Computed values

When a neutral Si vacancy in TiSi (Cmcm) (24-atom cell, Ti-rich) is calculated with r2SCAN, the defect formation enthalpy ΔH_f is 1.2 eV.
We ran PBEsol on the point defect V_Hf^{0} (7-fold site) in rhombohedral Hf2Te3 (#148) (tellurium-rich, 30 atoms/cell) and found that its defect formation enthalpy ΔH_f is -0.4 eV.
When the point defect V_Al^{0} in monoclinic Al2InN6Sc3 (#10) (24 atoms per supercell, pure elements as reference) is calculated with PBEsol (remark: doubtful: this method may have relaxed the cell to another structure than the given one), the defect formation enthalpy ΔH_f is 7.2 eV.
We ran r2SCAN-L on the point defect V_Be^{0} in tetragonal As3Be4K (#123) (32 atoms per supercell, pure elements as reference) (remark: doubtful) and found that its defect formation enthalpy ΔH_f is 0.8 eV.
We ran HSE06 on the point defect C_i^{0} in hexagonal CrIr6Ti (#187) (24 atoms per supercell, pure elements as reference) (remark: doubtful: it includes the strain energy of another functional's geometry) and found that its defect formation enthalpy ΔH_f is 1.8 eV.
We ran vdW-DF on the point defect Cu_i^{0} in cubic AgCl6Cs2Ir (#225) (30 atoms per supercell, pure elements as reference) (remark: doubtful: it includes the strain energy of another functional's geometry) and found that its defect formation enthalpy ΔH_f is 2.6 eV.
When the point defect Mo_W^{0} in tetragonal Mo3N2W (#115) (24 atoms per supercell, pure elements as reference) is calculated with rVV10 (remark: doubtful: it includes the strain energy of another functional's geometry), the defect formation enthalpy ΔH_f is -0.3 eV.
When the point defect F_i^{0} in monoclinic AlAs5Ga5Sb (#6) (24 atoms per supercell, pure elements as reference) is calculated with PBEsol, the defect formation enthalpy ΔH_f is -2.5 eV.
When the point defect V_Zn^{0} (next to 4 Ni, 9 Zn and 1 Zr) in monoclinic Ni5Zn7Zr (#5) (26 atoms per supercell, pure elements as reference) is calculated with HSE06 (remark: doubtful: it includes the strain energy of another functional's geometry), the defect formation enthalpy ΔH_f is 1.3 eV.
We ran r2SCAN on the point defect Ti_Ga^{0} (next to 8 Ga and 4 Ti) in tetragonal Ga6NbTi (#123) (32 atoms per supercell, pure elements as reference) and found that its defect formation enthalpy ΔH_f is 0.2 eV.
When a neutral Ni vacancy (site 2 of 4) in Ni4AuAgIn6 (P2/m) (36-atom cell, from the pure elements) is calculated with BEEF-vdW (remark: doubtful: it includes the strain energy of another functional's geometry), the defect formation enthalpy ΔH_f is 0.7 eV.
When a neutral O vacancy (4-fold site) in CaH2O2 (P21/c) (40-atom cell, from the pure elements) is calculated with r2SCAN, the defect formation enthalpy ΔH_f is 4.1 eV.
We ran HSE06 on the point defect Ge_Cu^{0} (site 3 of 4) in tetragonal Cu9GeZn2 (#123) (48 atoms per supercell, pure elements as reference) (remark: doubtful: it includes the strain energy of another functional's geometry) and found that its defect formation enthalpy ΔH_f is 0.5 eV.
We ran PET-MAD-S 1.6 (machine-learned potential) on the point defect V_Au^{0} in tetragonal AlAuNb (#107) (27 atoms per supercell, pure elements as reference) and found that its defect formation enthalpy ΔH_f is 1.3 eV.
We ran r2SCAN on the point defect Ca_Pt^{0} in tetragonal CaP2Pt4 (#136) (28 atoms per supercell, pure elements as reference) and found that its defect formation enthalpy ΔH_f is -0.9 eV.
When a neutral Ga-on-B antisite in Ga4BAs5 (R3m) (70-atom cell, from the pure elements) is calculated with r2SCAN+D4 (remark: doubtful: it includes the strain energy of another functional's geometry), the defect formation enthalpy ΔH_f is -2.3 eV.
When the point defect V_Mg^{0} (14-fold site) in tetragonal Mg2Pd (#141) (magnesium-rich, 48 atoms/cell) is calculated with PBEsol, the defect formation enthalpy ΔH_f is 1.7 eV.
We ran MACE-MPA-0 (machine-learned potential) on the point defect I_Ru^{0} in hexagonal ruthenium(III) iodide (RuI3) (#193) (iodine-rich, 24 atoms/cell) (remark: doubtful: it includes the strain energy of another functional's geometry) and found that its defect formation enthalpy ΔH_f is 0.9 eV.
We ran PET-OMat-S (machine-learned potential) on a neutral Co vacancy in Ru2CoNi2Al5 (P4mm) (40-atom cell, from the pure elements) and found that its defect formation enthalpy ΔH_f is 1.4 eV.
We ran PBEsol on the point defect V_N^{0} in cubic NNbTi3 (#221) (35 atoms per supercell, pure elements as reference) and found that its defect formation enthalpy ΔH_f is 4.5 eV.
We ran PBEsol on the point defect Ga_B^{0} (site 1 of 2) in orthorhombic As2BGa (#42) (32 atoms per supercell, pure elements as reference) and found that its defect formation enthalpy ΔH_f is -0.5 eV.
We ran HSE06 on a neutral In-on-Pt antisite (next to 6 In and 2 Pt) in Pt3In4 (R-3m) (28-atom cell, In-rich) (remark: doubtful: it includes the strain energy of another functional's geometry) and found that its defect formation enthalpy ΔH_f is -0.5 eV.
We ran PBEsol on the point defect Br_Nb^{0} in tetragonal Br5Fr2NbSe (#107) (36 atoms per supercell, pure elements as reference) and found that its defect formation enthalpy ΔH_f is 6.4 eV.
When a neutral Li interstitial in Sn3Br2I4 (P-3m1) (36-atom cell, from the pure elements) is calculated with r2SCAN+rVV10, the defect formation enthalpy ΔH_f is -0.4 eV.
We ran MS0 on the point defect Ir_Ta^{0} in rhombohedral Ga2Ir2Ta2Zr (#166) (28 atoms per supercell, pure elements as reference) (remark: doubtful: it includes the strain energy of another functional's geometry) and found that its defect formation enthalpy ΔH_f is 0.3 eV.
When the point defect V_S^{0} (site 1 of 2) in monoclinic Cd5S2SeTe2 (#8) (30 atoms per supercell, pure elements as reference) is calculated with HSE06, the defect formation enthalpy ΔH_f is 3.0 eV.
We ran PET-MAD-S 1.6 (machine-learned potential) on the point defect V_Nb^{0} (next to 6 N) in monoclinic CN5Nb4Ta2 (#12) (36 atoms per supercell, pure elements as reference) and found that its defect formation enthalpy ΔH_f is 1.8 eV.
We ran OFR2 on the point defect V_N^{0} (site 4 of 5) in monoclinic B3In2N5 (#8) (30 atoms per supercell, pure elements as reference) (remark: doubtful: it includes the strain energy of another functional's geometry) and found that its defect formation enthalpy ΔH_f is 1.0 eV.
We ran vdW-DF2 on the point defect Sr_i^{0} in tetragonal Ba2CuSr2 (#123) (30 atoms per supercell, pure elements as reference) (remark: doubtful: it includes the strain energy of another functional's geometry) and found that its defect formation enthalpy ΔH_f is 0.7 eV.
When a neutral Pd-on-Ag antisite in Pd6AuAg (P4/mmm) (32-atom cell, from the pure elements) is calculated with HSE06 (remark: doubtful: it includes the strain energy of another functional's geometry), the defect formation enthalpy ΔH_f is 0.3 eV.
When the point defect V_Sn^{0} (next to 3 Ge and 1 Sn) in monoclinic Ge7Si2Sn3 (#5) (36 atoms per supercell, pure elements as reference) is calculated with SCAN (remark: doubtful: it includes the strain energy of another functional's geometry), the defect formation enthalpy ΔH_f is 1.4 eV.
When the point defect Ti_Ru^{0} (next to 2 Al and 6 Ti) in orthorhombic AlRu6Ti5 (#71) (24 atoms per supercell, pure elements as reference) is calculated with r2SCAN, the defect formation enthalpy ΔH_f is 2.2 eV.